Task: estimate the r²SCAN+DMFT at 600 K with a fixed double counting, paramagnetic, with an assumed rate for phonons result for intermetallic TmMn$_6$Ga$_2$Sn$_4$ [P6/mmm].
Answer: ρ$_{DMFT}$(600 K) 235 μΩ cm and Seebeck coefficient S at T = 600 K from dynamical mean-field theory -2.2 μV K⁻¹